Task: estimate the PBE0-D3(BJ) result for gaseous WOCl4(CO).
Answer: W-L bond length (L bound through O) 1.665 angstrom, W-L bond length (L bound through Cl) 2.298 angstrom, W-L bond length (L bound through C) 2.568 angstrom, intrinsic atomic orbital partial charge on the central tungsten 1.50 e and Bader charge of the central W atom 2.69 e

Task: estimate the ωB97X-D3(BJ) result for the homogeneous gas-phase protolytic reaction between WCl5 and HCOOH producing W(HCOO)Cl4 and HCl.
Answer: newly formed W–O bond distance in product 1 2.12 angstrom, W-O Mayer BO (bond formed, product 1) 1.19, Hirshfeld atomic charge of tungsten in product 1 0.55 e, d(H–Cl) of the new bond in the second product 1.28 angstrom and H-Cl Mayer BO (bond formed, product 2) 0.99

Q: What does B3LYP-D4/C-PCM give for the first transition state in the aqueous cleavage of the W-O bond of WO2(OH)-OWO2OH (a cluster model of WO3) by NH2OH (by its O) (3 further explicit waters, etchant at 1 mol/L, a path on which the metal first binds the new group; at this point: W-O forms and H transfer)?
A: The d(W–O) for the bond to the leaving group is 1.871 angstrom, the magnitude of the imaginary vibrational frequency is 72 1/cm, the tungsten–oxygen separation along the forming bond is 3.238 angstrom and the bond angle between the attacking and departing groups is 68 deg.

Q: What does ωB97X-D3(BJ) give for gaseous WO2Me (name: methyldioxotungsten)?
A: The tungsten–oxygen distance (centre to ligand) is 1.699 angstrom, the r(W-C) is 2.106 angstrom, the θ_min(C–W–O) is 112 deg, the maximum bond angle θ(C-W-O) is 113 deg and the angle O-W-O is 112 deg.

Q: What does B3LYP-D4/C-PCM give for the transition state in the aqueous cleavage of the W-O bond of WO2(OH)-OWO2OH (a cluster model of WO3) by OH⁻ (6 further explicit waters, etchant at 1 mol/L, hydrolysis; at this point: W-O breaks)?
A: The d(W–O) for the bond to the leaving group is 2.837 angstrom and the magnitude of the imaginary vibrational frequency is 37 1/cm.

Q: What does B3LYP-D4/C-PCM give for the third transition state in the aqueous cleavage of the W-O bond of WO2(OH)-OWO2OH (a cluster model of WO3) by H2SO4 (3 further explicit waters, etchant at 1 mol/L, its parts already together, a path on which the metal first binds the new group; at this point: W-O breaks)?
A: The d(W–O) for the bond to the leaving group is 3.196 angstrom and the magnitude of the imaginary vibrational frequency is 61 1/cm.

Task: estimate the DFT-r2SCAN result for the W_Al-O_i pair in aluminium (Al) (No. 225) (supercell size: 108 sites).
Answer: W–O distance in the lowest-energy configuration found 4.31 angstrom

Task: estimate the ωB97X-D3(BJ) result for gaseous WO2S (name: dioxosulfidotungsten).
Answer: tungsten–oxygen distance (centre to ligand) 1.704 angstrom, r(W-S) 2.140 angstrom, angle O-W-O 109 deg and O-W-S bond angle 110 deg

Q: What does PBE0-D3(BJ) give for gaseous WOF4(NMe3)?
A: The W-L bond length (L bound through O) is 1.677 angstrom, the W-L bond length (L bound through F) is 1.859 angstrom, the W-L bond length (L bound through N) is 2.500 angstrom, the intrinsic atomic orbital partial charge on the central tungsten is 2.24 e and the Bader charge of the central W atom is 3.29 e.

Task: estimate the B3LYP-D4/C-PCM result for the intermediate in the aqueous cleavage of the W-O bond of WO2(OH)-OWO2OH (a cluster model of WO3) by NH3 (3 further explicit waters, etchant at 1 mol/L, a path on which the metal first binds the new group; at this point: with the bond whole and a new group other than water on the metal).
Answer: d(W–O) for the bond to the leaving group 2.017 angstrom, internuclear separation R(W–N) of the new bond 2.322 angstrom and bond angle between the newly attached and departing groups 76 deg

Q: What does ωB97X-D3(BJ) give for gaseous WO2Br⁻ (singlet, anion of: bromodioxotungsten)?
A: The tungsten–oxygen distance (centre to ligand) is 1.724 angstrom, the r(W-Br) is 2.479 angstrom, the Br-W-O bond angle is 123 deg and the angle O-W-O is 113 deg.

Q: What does ωB97X-D3(BJ) give for gaseous WO2I (name: iododioxotungsten)?
A: The tungsten–oxygen distance (centre to ligand) is 1.696 angstrom, the r(W-I) is 2.588 angstrom, the I-W-O bond angle is 120 deg and the angle O-W-O is 111 deg.

Task: estimate the PBE0-D3(BJ) result for gaseous WOCl4(NH3).
Answer: W-L bond length (L bound through O) 1.673 angstrom, W-L bond length (L bound through Cl) 2.308 angstrom, W-L bond length (L bound through N) 2.413 angstrom, intrinsic atomic orbital partial charge on the central tungsten 1.55 e and Bader charge of the central W atom 2.73 e

Q: What does ωB97X-D3(BJ) give for the gas-phase ligand exchange via proton transfer WF6 + CH3CH(CH3)OH → W(CH3CH(CH3)O)F5 + HF?
A: The newly formed W–O bond distance in product 1 is 1.80 angstrom, the W-O Mayer BO (bond formed, product 1) is 1.35, the Hirshfeld atomic charge of tungsten in product 1 is 0.93 e, the d(H–F) of the new bond in the second product is 0.93 angstrom and the H-F Mayer BO (bond formed, product 2) is 0.97.

Q: What does B3LYP-D4/C-PCM give for the second intermediate in the aqueous cleavage of the W-O bond of WO2(OH)-OWO2OH (a cluster model of WO3) by F⁻ (3 further explicit waters, etchant at 1 mol/L, a path on which the metal first binds the new group; at this point: with the bond whole and a new group other than water on the metal)?
A: The d(W–O) for the bond to the leaving group is 2.370 angstrom, the internuclear separation R(W–F) of the new bond is 1.948 angstrom and the bond angle between the newly attached and departing groups is 76 deg.

Task: estimate the ωB97X-D3(BJ) result for gaseous WO2Cl⁻ (singlet, anion of: chlorodioxotungsten).
Answer: tungsten–oxygen distance (centre to ligand) 1.725 angstrom, r(W-Cl) 2.332 angstrom, Cl-W-O bond angle 123 deg and angle O-W-O 114 deg